Simulation summary

Ba$_{5}$P$_{4}$ in #64 ((001) in-plane biaxial strain of +3%) was studied in r²SCAN, where its theoretical E$_{g}$ (direct) equals 1.381 eV.